Calculated properties

Os2NaK3O8 in P-3m1, trigonal / DFT-HSE06 / theoretical smallest valence-to-conduction band separation at the same k-point: 2.50 eV
SrCuScSeS2 in Cmcm / DFT-r2SCAN / formation energy from the elements: -1.78 eV per atom
Al2Sr2Ge3 in C2/m, monoclinic / DFT-r2SCAN / shear modulus: 32.6 GPa / Young's modulus E: 80.7 GPa / Poisson ratio (ν): 0.24 / ρ_calc: 4.23 g/cm^3 / bulk modulus (K): 51.3 GPa / universal anisotropy factor A_U: 0.33
HfTiMnRh in P4mm / DFT-r2SCAN / Rh 4d electron count per atom (filled states): 8.3 / mean energy of the filled rhodium 4d states measured from the Fermi level: -3.39 eV